| crystal | space group | system | theory | calculated min. direct gap [eV] |
|---|---|---|---|---|
| Rb3Nb2S11 | C2/c | at the lattice parameters of K3Nb2S11 | DSH | 3.055 |
| C6H18F2N2Pd | C2/m | - | HSE06 hybrid DFT | 4.347 |